{"formula": "interstitial Zn near a-SiO2 on a-InGaZnO4, model 2", "case": "0.7 Å into the amorphous SiO2 from interface 1, bonded to 4 O at charge +2, bonded to 4 O at charge 0", "xc": "HSE06 hybrid DFT", "remark": "one site in one model; a metastable level; includes a wider rearrangement of the stack; this method missed its lab check; includes rebonding", "charge transition level above the a-InGaZnO4 VBM for 0 → +1, at the fixed geometry of the initial charge state [eV]": 0.67, "E_rel (q: 0 → +1, after the vertical transition) [eV]": 1.33, "mass-weighted structural difference between the equilibrium geometries in charge states +1 and 0 [amu^½ Å]": 12.9}